Simulation summary

r²SCAN+rVV10 gives Pb4Br4I3Cl [Cm] (remark: doubtful: the cell and its end members may not have kept one structure) an E$_{mix}$ (ref. PbBrI and PbBrCl, both P21/m) of 15.69 meV per atom.